Computed values

## AlGaInO$_{6}$Sc in R3
PBEsol results
remark: doubtful
hole conductivity effective mass (directional harmonic mean): 2.977 m_e

## GePb$_{4}$SeTe$_{4}$ in R3m, +0.8% biaxial strain parallel to (0001)
PBE results
remark: doubtful
hole conductivity effective mass (directional harmonic mean): 0.077 m_e